First-principles data

Crystal, Symmetry, System, Method, Nearest-neighbor In-Se distance (charge state 0) [Å], Displacement of In from the lattice site in charge state 0 [Å]
As2Se3, C2/m, "In on As's site, on the 4i site with 6 Se neighbours at a mean 2.68 Å", r2SCAN+rVV10, 2.70, 0.05